formula, symmetry, case, method, result
KTeOF3, P21, "Sb substituting for Te, 1 in 4", TASK, net spin moment of the cell 1 μB; largest spin moment on one atom 0.332 μB
ordered PbS0.5Se0.5 (1 1 0) surface, #141, 8.5-Å-thick slab, DFT-PBEsol, electron affinity 3.54 eV
ZrMn6AlIn5, P-6m2, -, DFT (r2SCAN), net magnetic moment 1.63 μB/atom
Pb3GeSi14C2, #6, -, PET-MAD-S 1.6 (machine-learned potential), bulk modulus 77 GPa